- Sn₂AuNi (Pmmn): r2SCAN quadrupole coupling size (Au) 332 MHz, highest NQR line (Au) 166 MHz
- Au₂AgIrBa₈ (P2/m): r2SCAN shear modulus 7.7 GPa, Young's modulus 20.2 GPa, universal anisotropy index 0.84